Calculated properties

When a Ga atom (bonded to 4 O; 3.83 Å from the defect) at an O vacancy holding two H (charge 0; as two H on metals; the missing O was bonded to 2 In and 1 Ga; nearest metals Ga at 1.8 Å, In at 2.3 Å, Zn at 2.8 Å, In at 2.9 Å and Zn at 3.5 Å) in a-InGaZnO4 (cooling rate 270 K/ps) is calculated with DFT-r2SCAN (remark: not checked against measurements; a learned potential made the glass; includes a lasting rearrangement of the glass; with the core hole its sign may differ), the initial-state ΔBE(Ga 1s) vs. the Ga mean in the defect-free film is -0.13 eV and the change in the atom's initial-state Ga 1s binding energy on introducing the defect is -0.12 eV.